Calculated properties

Q: What does DFT-PBEsol give for trigonal Zr₅Te₆ (#164)?
A: The density of states within about 0.4 eV of the Fermi energy is 0.588 states/eV per atom.

Task: estimate the DFT-HSE06 result for the Sb_Si defect in orthorhombic TiRuSi (#62) (12.5% Sb substitution).
Answer: density of states within about 0.4 eV of the Fermi energy 0.276 states/eV per atom

Q: What does DFT-HSE06 give for Pt4Zn3Al (Fmmm)?
A: The density of states within about 0.4 eV of the Fermi energy is 0.183 states/eV per atom.

Task: estimate the DFT-HSE06 result for monoclinic TaNb₃Co₆Cu₂ (#8).
Answer: density of states within about 0.4 eV of the Fermi energy 0.701 states/eV per atom

Task: estimate the r2SCAN-L result for Fe3PtNi4 (I4/mmm).
Answer: density of states within about 0.4 eV of the Fermi energy 0.744 states/eV per atom, spin polarization around the Fermi energy -59.66 % and largest atomic spin magnetic moment 2.876 μB

Q: What does vdW-DF2 give for the V_Te⁰ defect in monoclinic Y₄C₂Te (#11) (28-atom supercell)?
A: The density of states within about 0.4 eV of the Fermi energy is 0.601 states/eV per atom.

Task: estimate the WC result for La6Rh2CoAu (R3).
Answer: density of states within about 0.4 eV of the Fermi energy 0.846 states/eV per atom

Q: What does DFT-r2SCAN give for cubic Rh₆SnSb (#225)?
A: The density of states within about 0.4 eV of the Fermi energy is 0.892 states/eV per atom.

Task: estimate the DFT-r2SCAN result for a neutral C interstitial in ZrGe (Cmcm) (24-atom cell).
Answer: density of states within about 0.4 eV of the Fermi energy 0.372 states/eV per atom

Q: What does BEEF-vdW give for monoclinic Nb₂W₂S₅Te₃ (#8)?
A: The density of states within about 0.4 eV of the Fermi energy is 0.486 states/eV per atom.

Q: What does DFT-r2SCAN give for the Si_Al defect in FeSi-type PdAl (sublattice concentration 1/16)?
A: The density of states within about 0.4 eV of the Fermi energy is 0.205 states/eV per atom.

Q: What does DFT-r2SCAN give for I substituting for Te (site 3 of 3) in Au2GaTe3 (Cc) (1 in 18)?
A: The density of states within about 0.4 eV of the Fermi energy is 0.352 states/eV per atom.

Task: estimate the HSEsol result for Sc5Ge3 (P63/mcm).
Answer: density of states within about 0.4 eV of the Fermi energy 0.414 states/eV per atom

Q: What does DFT (LDA) give for Al substituting for Nb (site 1 of 2) in NbSe2 (P63/mmc) (1 in 12)?
A: The density of states within about 0.4 eV of the Fermi energy is 0.609 states/eV per atom.

Task: estimate the HISS result for Mg3Au4Sn (Im-3m).
Answer: density of states within about 0.4 eV of the Fermi energy 0.223 states/eV per atom

Q: What does HSE06+D3(BJ) give for Ta3WSe8 (Cm)?
A: The density of states within about 0.4 eV of the Fermi energy is 0.305 states/eV per atom.